Simulation summary

Task: estimate the rev-vdW-DF2 result for the reaction Ir(acac)(CO)2* → Ir(acac)(CO)* + CO* on Ir(211) precovered with 7.7 NH per nm² (1.82 nm² cell, acac: acetylacetonate) (remark: the barrier may be far too high, as the path may not begin at the reactant's lowest pose; the surface itself rearranges; the layer rearranges into a higher form than its reference, and a lower one may exist).
Answer: Ir-C distance in the transition state (breaking bond) 2.69 Å, magnitude of the transition state's imaginary frequency (rigid slab) 86 cm-1, net Bader charge on the adsorbate in the transition state -0.86 e and zero-point correction to the forward barrier -0.02 eV